| Compound | System | Theory | Remark | Result |
|---|---|---|---|---|
| bare β-Si3N4(10-10) | surface N atom (bonded to 2 Si, and to C of the adsorbate; level with the adsorbate-free surface's top heavy atom; one of 2 alike) beside intact adsorbed CO, coverage 0.76 per nm² | r2SCAN on r2SCAN+rVV10 geometries | a bond of the surface opens | Bader charge of N (ground state) -1.87 e; Bader charge of N (with the core hole, counting its charge) -1.50 e |
| 2H-AlN | substitutional zirconium impurity at the aluminum site complexed with a native nitrogen interstitial, charge state 0 | r²SCAN | - | Bader charge of N (one atom 2.8 Å from the defect's centre) -2.24 e; Bader charge of Al (one atom 2.9 Å from the defect's centre) 2.40 e; Bader charge of Al (one atom 3.0 Å from the defect's centre) 2.39 e; Bader charge of N (mean over 2 atoms 3.1 Å from the defect's centre) -2.38 e; Bader charge of N (one atom 3.5 Å from the defect's centre) -2.39 e; Bader charge of Al (one atom 3.6 Å from the defect's centre) 2.40 e |
| hexagonal GaN | substitutional germanium impurity at the gallium site complexed with a substitutional indium impurity at the gallium site, charge state +1 | r²SCAN | - | Bader charge of N (one atom 1.2 Å from the defect's centre) -1.60 e; Bader charge of N (mean over 2 atoms 2.5 Å from the defect's centre) -1.61 e; Bader charge of N (mean over 2 atoms 2.6 Å from the defect's centre) -1.60 e; Bader charge of N (one atom 3.3 Å from the defect's centre) -1.61 e; Bader charge of N (one atom 3.5 Å from the defect's centre) -1.59 e; Bader charge of Ga (mean over 2 atoms 3.6 Å from the defect's centre) 1.62 e |